r2SCAN run on MoCo3 (I4/mmm), on the lattice of MoPt3 (remark: doubtful) finished: lowest optical phonon at the zone centre (negative if imaginary) = 101.8 cm⁻¹
SCAN+rVV10 run on WHfO₄ (No. 44), same cell size and shape as WTiO₄ finished: theoretical band gap = 0.00 eV
rMS-RPBEl run on PdCuNiSn₂ (No. 156) finished: density of states within about 0.2 eV of the Fermi level = 0.342 states/eV per atom
r2SCAN run on Na₃Ba₂CaP₂As (No. 38), same cell size and shape as Na₃Ba₂CaP₂Sb (remark: without LO-TO splitting) finished: highest zone-center phonon = 213 cm-1
TASK run on ScCu₂GaO₄ (No. 164) finished: theoretical smallest direct gap = 2.493 eV
PET-OMAD-S (machine-learned potential) run on Cs2HgGeSe4 (I-4) finished: elastic constant C44 = 6.13 GPa, highest zone-centre vibration of the computed cell = 259.0 cm⁻¹, Poisson's ratio (Hill average) = 0.365, longitudinal speed of sound in a polycrystal = 2.349 km/s, transverse speed of sound in a polycrystal = 1.082 km/s, elastic Debye temperature = 112.7 K
PBEsol run on Ca₂RuZn₃ (No. 166) finished: resistivity times mean free path, ρλ (in the basal plane) = 22.24 10⁻¹⁶ Ω m², resistivity times mean free path, ρλ (along c) = 16.75 10⁻¹⁶ Ω m², Poisson's ratio (Hill average) = 0.305, longitudinal speed of sound in a polycrystal = 4.658 km/s, transverse speed of sound in a polycrystal = 2.465 km/s, elastic Debye temperature = 312.3 K
rev-vdW-DF2 run on Ti₂CoH₂ (No. 139) finished: volume = 9.4 Å³/atom
HSE06 run on GePb₂Si₂C₄Sn (No. 1), uniaxially strained by -1% along [001] (remark: without LO-TO splitting) finished: highest zone-center phonon = 756 cm-1
PET-OMAD-S (machine-learned potential) run on Au₃LiZn₂ (No. 123) finished: volume = 14.9 Å³/atom
LDA run on Rb₂Ag₂SeTe (No. 187) (remark: without LO-TO splitting) finished: highest zone-center phonon = 177 cm-1
MACE-MPA-0 (machine-learned potential) run on CoSiP₂ (No. 5) finished: highest zone-centre vibration of the computed cell = 374.6 cm⁻¹